## Co2NiGa3 (110) (P4/mmm), film thickness 3.9 Å
r²SCAN+rVV10 results
work function φ: 4.6 eV

## PdNiCu4 (110) (P4/mmm), film thickness 9.4 Å
BEEF-vdW results
work function φ: 5.0 eV

## NiAs-type CoS (P63/mmc), (10-10) surface, 14.3 Å film
PBEsol results
work function φ: 5.2 eV
lab value: CoS (P63/mmc): work function = 4.21 eV (powder, UPS)

## Ir3Rh, (0001) film, about 11 Å thick
PBEsol results
work function φ: 5.6 eV

## Ba2LaRh (101) (P4/nmm), film thickness 8.0 Å
PBEsol results
work function φ: 2.5 eV

## WPtAu (100) (P4/nmm), film thickness 4.2 Å
r²SCAN+SOC results
work function φ: 4.8 eV

## Hf2GaC (11-20) (R-3m), film thickness 4.9 Å
PBEsol results
work function φ: 3.6 eV

## B20 NiSi (001), film thickness 8.9 Å
PBEsol results
work function φ: 4.8 eV
lab value: NiSi (Pnma): work function = 4.84 eV (approximate value)

## Sc3ZnN (110) (Cmcm), film thickness 9.4 Å
HISS results
work function φ: 3.2 eV

## Pd8AuZn2 (001) (C2/m), film thickness 17.8 Å
HSE06 results
work function φ: 4.6 eV

## Mg4NbRh5 (P4/mmm), (101) surface, 12.2 Å film
r²SCAN+D3(BJ) results
work function φ: 3.7 eV

## Y3RhGa3Si2 (P-62m), (10-10) surface, 17.7 Å film
PBEsol results
work function φ: 3.2 eV